DFT results

Within r²SCAN on r²SCAN+rVV10 geometries, a C atom (in C2H3O; bonded to O and C, and to Co of the surface) of reacted acetic acid (split into C2H3O (on Co and Si) and OH (on Si)) on bare CoSi2(111), ending in a Si-Co-Si trilayer (coverage 0.91 per nm²) (remark: other products may be lower) is found to have a Bader charge of C (ground state) of 0.47 e, a Bader charge of C (with the core hole, counting its charge) of -0.38 e and an adsorbate's gain of Bader electrons with the core hole (which overstates the charge transfer) of 1.12.
Within optB88-vdW//rev-vdW-DF2, the reaction Ru(CH2CHCHCH2)(PhEt)* → Ru(PhEt)* + CH2CHCHCH2* on Ru(0001) (PhEt: ethylbenzene) (remark: this method puts whole depositions too far uphill) is found to have a reaction energy (each species adsorbed separately) of -0.86 eV.
An O atom (bonded to 2 In, 1 Ga and 1 Zn; 3.12 Å from the defect) at an O vacancy (charge 0; the missing O was bonded to 1 In, 1 Ga and 1 Zn; nearest metals Ga at 1.7 Å, Zn at 1.8 Å, In at 2.4 Å, Zn at 3.2 Å and In at 3.4 Å) in amorphous InGaZnO4 was studied in r2SCAN (remark: such values missed their lab check; a learned potential made the glass), where its quadrupole coupling C_Q of ¹⁷O equals -2.77 MHz and its field-gradient asymmetry η equals 0.21.
Within RPBE//rev-vdW-DF2, SiCl₃F* → SiCl₂F* + Cl* on the Si-terminated (10-11) surface of hexagonal MoSi₂ (remark: not checked against measurements) is found to have a reaction energy (each species adsorbed separately) of -0.25 eV.
w-Ga₀.₇₅Sc₀.₂₅N:Al with Al at 33.3% of cation sites (no applied stress, one quasirandom Ga₂₀Al₁₆Sc₁₂N₄₈ supercell, single-domain homogeneous reversal by way of the h-BN-type structure) was studied in r²SCAN+rVV10 (remark: this method missed its lab check; real films switch at far lower fields), where its intrinsic coercive field from the path's steepest slope (forward) equals 23.4 MV/cm and its intrinsic coercive field from the path's steepest slope (backward) equals 22.9 MV/cm.
Within HSE06-D3(BJ)//r²SCAN+rVV10, the reaction Al* + 3 F* + Zn(C2H5)2(g) → Al vacancy + AlF2(C2H5)(g) + ZnF(C2H5)(g) at a top Al atom (originally bonded to 3 F and 3 O) on fluorinated α-Al₂O₃ (0001) surface with an F coverage of 10.2 nm⁻² (rebuilt surface structure, A_cell = 1.37 nm²) (remark: r2SCAN+rVV10 missed its lab check on which materials etch; the starting site has a lower form; the surface has many rebuilt forms, and lower ones may exist) is found to have an overall reaction energy per atom removed of 5.05 eV.
Within r²SCAN+rVV10, a surface Mo atom (bonded to 10 Mo, and to Ga of the adsorbate; 0.1 Å below the adsorbate-free surface's top heavy atom; one of 3 alike) beside reacted GaEt3 (split into C4H10Ga (on Mo) and C2H5 (on Mo)) on bare (110)-oriented molybdenum surface (surface concentration Γ = 0.89 nm⁻²) (remark: other products may be lower) is found to have a shortest bond length Mo-Mo of 2.62 Å, a longest bond length Mo-Mo of 3.28 Å and a bond length Mo-Ga (to the adsorbate) of 2.65 Å.
Within transition-state theory on rev-vdW-DF2//r²SCAN+rVV10, the reaction Cl* + H* → HCl(g) (recombinative desorption) at neighbouring atoms of two dimers in one row (Si-Cl and Si-H) on H-passivated Si₀.₅Ge₀.₅(001)-2×1, except at the reaction site (cell cross-section 2.46 nm² parallel to the surface) (remark: r2SCAN+rVV10 missed its lab check on barriers; one random arrangement of the alloy; the products lie above the transition state) is found to have a log10 of the rate constant of crossing the barrier in s⁻¹ (400 °C) of -6.2, a log10 of the rate constant of crossing the barrier in s⁻¹ (600 °C) of -1.5, a log10 of the rate constant of crossing the barrier in s⁻¹ (800 °C) of 1.4 and a log10 of the rate constant of crossing the barrier in s⁻¹ (1000 °C) of 3.4.
indium-doped Si₃Ge (P-4m2) with [In_Ge] = 1.5×10²¹ cm⁻³ (12.5% of that sublattice) (long-range-ordered alloy, regularly spaced neutral dopants, constrained to the pristine r2SCAN cell) was studied in r2SCAN (remark: not checked against measurements), where its mean linear lattice strain if the cell were freed equals 0.490 %, its lattice strain along c if the cell were freed equals 0.613 %, its lattice strain perpendicular to c if the cell were freed equals 0.429 %, its linear lattice strain per dopant density equals 3.25 Å³ and its theoretical change in the band gap from the dopants' lattice strain alone equals 0.023 eV.
Within DD-PBE0 on HSE06 geometries, the point defect B_Mg in magnesium oxide (MgO) (Fm-3m) (charge 0, spin 1/2, about C3v symmetry, nucleus: O with 6 Mg at 2.04 to 2.13 Å, 4.18 Å from the atom with the most spin, mean of 6 alike) is found to have an isotropic ¹⁷O hyperfine coupling a of -4.18 MHz, an axial ¹⁷O hyperfine coupling b (A∥ = a + 2b) of -0.33 MHz, a quadrupole coupling eQVzz/h of ¹⁷O of -0.23 MHz and a net spin on the atom (in its Voronoi cell) of 0.002 electrons.
Within optB88-vdW//rev-vdW-DF2, RhF₆* + SiCl₃* → RhF₅* + SiCl₃F* on Si-terminated RhSi(011) (MnP-type, b < a < c) (remark: this method puts whole depositions too far uphill) is found to have a reaction energy (each species adsorbed separately) of -1.66 eV.
Within RPBE on r²SCAN geometries, the point defect W_Ti in dititanium nitride (Ti₂N) (P4₂/mnm) (element-rich limits at μi = μi(pure element) or where a vacancy formation energy reaches zero, other compounds neglected) (remark: not checked against measurements) is found to have a solution energy (Ti-rich, W from bulk W) of 1.47 eV and a solution energy (N-rich, W from bulk W) of -0.31 eV.
the decomposition of surface-bound SiH₃OH to surface-bound SiH₃ and OH on silicon-terminated Mo₃Si(110) was studied in RPBE//rev-vdW-DF2 (remark: not checked against measurements), where its reaction energy (each species adsorbed separately) equals 0.26 eV.
Within RPBE, C segregated to the coincidence interface between Cu(111) and N-terminated wurtzite AlN(000-1) (one solute atom per 0.72 nm², with AlN strained -2.2% and -2.2% to fit a 13:9 surface-cell match at 13.9° rotation) (remark: the same calculation in r2SCAN missed its lab check; an idealized interface, with no sites tried inside the AlN; the conductor would break within itself first; the fracture surfaces are metastable; includes a transfer of charge that parted faces wouldn't have) is found to have a Rice-Wang change in the work of separation per solute atom (negative if embrittling) (solute on the AlN fracture surface) of -3.32 eV.
Within r²SCAN+rVV10, an unsupported (011) nanosheet comprising 8 cationic layers of orthorhombic Pca21-ZrO₂ (P ∥ c, F⁻(ads) on the P+ face and substitutional F_O on the P− face, 1 of each per 38 Å² cell) (remark: not checked against measurements) is found to have a mean cation Bader charge in cation layer 7 (counted from the polarization's positive face) of 2.70 e and a mean cation Bader charge in cation layer 8 (counted from the polarization's positive face) of 2.63 e.
Within optB88-vdW//rev-vdW-DF2, the Si-precovered (2.6 adatoms/nm²) mixed Ni/Si termination of NiSi(111) with one H adatom added (1.16 nm² of surface per periodic cell) (remark: the same calculation in rev-vdW-DF2 missed its lab check on clean surfaces) is found to have a formation energy (against H2(g)) of -0.35 eV and a change in adsorption energy from the clean surface (positive if weaker) of 0.26 eV.